compound & space group & theory & remark & result & expt. \\
\hline
cubic Mo$_{4}$Au$_{3}$O$_{12}$ & Im-3 & r2SCAN meta-GGA & - & density 8.554 g/cm³; mean distance to the nearest neighbour 2.018 Å; lattice constant a 7.680 Å; mean distance from the Au site to its 4 nearest neighbours 2.295 Å & - \\
triclinic VMo$_{3}$Au$_{2}$ & P1 & GGA-PBEsol & - & density 13.14 g/cm³; mean distance to the nearest neighbour 2.629 Å; lattice constant a 2.692 Å; lattice constant b 5.292 Å; lattice constant c 6.879 Å; mean distance from the Mo site to its first shell of neighbours 2.850 Å & - \\
monoclinic SbNO & Cc & HSE06 hybrid DFT & - & density 4.037 g/cm³; mean distance to the nearest neighbour 1.925 Å; lattice constant a 8.023 Å; lattice constant b 7.856 Å; lattice constant c 5.427 Å; β of the conventional cell 133.1 ° & - \\
CaTeO4 & I41/a & GGA-PBEsol & - & density 4.935 g/cm³; mean distance to the nearest neighbour 1.940 Å; lattice constant a 5.254 Å; lattice constant c 11.29 Å; mean distance from the Te site to its 4 nearest neighbours 1.849 Å & - \\
hexagonal Ti$_{4}$ZrC$_{2}$Se & P-6m2 & r2SCAN meta-GGA & - & density 5.485 g/cm³; mean distance to the nearest neighbour 2.333 Å; lattice constant a 3.172 Å; lattice constant c 13.40 Å; mean distance from the Zr site to its 12 nearest neighbours 3.175 Å & - \\
orthorhombic Y$_{10}$CdAg & Cmmm & r2SCAN meta-GGA & - & density 5.011 g/cm³; mean distance to the nearest neighbour 3.380 Å & - \\
tetragonal RuNi$_{3}$Cu$_{3}$ & I4mm & GGA-PBEsol & - & density 9.834 g/cm³; mean distance to the nearest neighbour 2.468 Å; lattice constant a 2.499 Å; lattice constant c 25.30 Å; mean distance from the Ru site to its 12 nearest neighbours 2.600 Å & - \\
orthorhombic MgHgZn$_{3}$Te$_{5}$ & Imm2 & HSE06 hybrid DFT & - & density 5.655 g/cm³; mean distance to the nearest neighbour 2.699 Å; lattice constant a 4.437 Å; lattice constant b 4.437 Å; lattice constant c 31.60 Å; mean distance from the Te site to its 4 nearest neighbours 2.725 Å & - \\
trigonal HfZrCo$_{4}$ & P-3m1 & r2SCAN meta-GGA & - & density 10.14 g/cm³; mean distance to the nearest neighbour 2.570 Å; lattice constant a 4.872 Å; lattice constant c 8.056 Å; mean distance from the Co site to its 6 nearest neighbours 2.450 Å & - \\
rhombohedral IrZn$_{2}$Cu$_{4}$ & R3m & r2SCAN meta-GGA & - & density 10.77 g/cm³; mean distance to the nearest neighbour 2.556 Å; lattice constant a 2.649 Å; lattice constant c 43.92 Å; mean distance from the Ir site to its 12 nearest neighbours 2.645 Å & - \\
tetragonal Cs$_{2}$PtF$_{5}$ & P4/mmm & r2SCAN meta-GGA & - & density 5.198 g/cm³; mean distance to the nearest neighbour 2.310 Å; lattice constant a 6.334 Å; lattice constant c 4.426 Å; mean distance from the Cs site to its 10 nearest neighbours 3.160 Å & - \\
RuNiCu3Al5 & P4mm & r2SCAN meta-GGA & - & density 6.306 g/cm³; mean distance to the nearest neighbour 2.534 Å; lattice constant a 2.980 Å; lattice constant c 14.39 Å; mean distance from the Ru site to its 14 nearest neighbours 2.712 Å & - \\
tetragonal B$_{2}$GaAl$_{2}$N$_{5}$ & I-4m2 & r2SCAN meta-GGA & - & density 4.128 g/cm³; mean distance to the nearest neighbour 1.758 Å; lattice constant a 2.868 Å; lattice constant c 21.06 Å; mean distance from the B site to its 4 nearest neighbours 1.670 Å & - \\
orthorhombic TaTe$_{2}$ & Fmm2 & r2SCAN+D3(BJ) & - & density 8.765 g/cm³; mean distance to the nearest neighbour 2.789 Å; lattice constant a 3.696 Å; lattice constant b 14.08 Å; lattice constant c 6.352 Å; mean distance from the Te site to its 3 nearest neighbours 2.792 Å & TaTe2 (phase not stated): density 9.4 g/cm³ (monoclinic) \\
hexagonal Ni$_{3}$AuSn$_{2}$ & P6$_{3}$/mmc & r2SCAN meta-GGA & - & density 10.24 g/cm³; mean distance to the nearest neighbour 2.582 Å; lattice constant a 5.101 Å; lattice constant c 8.789 Å & - \\
C6H4ClNO & P21 & r2SCAN+D3(BJ) & - & density 1.571 g/cm³; mean distance to the nearest neighbour 1.201 Å; lattice constant a 7.206 Å; lattice constant b 3.735 Å; lattice constant c 11.40 Å; β of the conventional cell 102.9 ° & - \\
TiTa2NiSi4 & Pm & GGA-PBEsol & - & density 8.407 g/cm³; mean distance to the nearest neighbour 2.399 Å; lattice constant a 4.897 Å; lattice constant b 3.697 Å; lattice constant c 6.447 Å; β of the conventional cell 100.6 ° & - \\
tetragonal TiRu$_{5}$CoAl$_{5}$ & I-4m2 & r2SCAN meta-GGA & - & density 7.851 g/cm³; mean distance to the nearest neighbour 2.565 Å; lattice constant a 4.208 Å; lattice constant c 17.85 Å; mean distance from the Ti site to its 8 nearest neighbours 2.608 Å & - \\
trigonal CoNi$_{2}$Cu$_{3}$Sn$_{6}$ & P3m1 & r2SCAN meta-GGA & - & density 8.431 g/cm³; mean distance to the nearest neighbour 2.566 Å; lattice constant a 4.008 Å; lattice constant c 15.28 Å; mean distance from the Ni site to its 8 nearest neighbours 2.588 Å & - \\
hexagonal Ta$_{2}$VMn$_{3}$ & P6$_{3}$/mmc & r2SCAN meta-GGA & doubtful & density 11.38 g/cm³; mean distance to the nearest neighbour 2.565 Å; lattice constant a 4.993 Å; lattice constant c 7.809 Å; mean distance from the Mn site to its 12 nearest neighbours 2.675 Å & - \\
rhombohedral HgSn$_{4}$Se$_{5}$ & R-3m & r2SCAN meta-GGA & - & density 6.704 g/cm³; mean distance to the nearest neighbour 2.970 Å; lattice constant a 4.239 Å; lattice constant c 51.12 Å; mean distance from the Hg site to its 6 nearest neighbours 2.942 Å & - \\
tetragonal NiAuCuIn & P4$_{2}$/mmc & r2SCAN meta-GGA & - & density 12.18 g/cm³; mean distance to the nearest neighbour 2.684 Å & - \\
Al5P2BiSb2 & R3m & r2SCAN meta-GGA & - & density 4.126 g/cm³; mean distance to the nearest neighbour 2.514 Å; lattice constant a 4.189 Å; lattice constant c 51.59 Å; mean distance from the Al site to its first shell of neighbours 2.567 Å & - \\
trigonal Ti$_{3}$Mo$_{2}$Cu & P-3m1 & r2SCAN meta-GGA & - & density 7.273 g/cm³; mean distance to the nearest neighbour 2.671 Å; lattice constant a 4.402 Å; lattice constant c 5.429 Å; mean distance from the Mo site to its 11 nearest neighbours 2.798 Å & - \\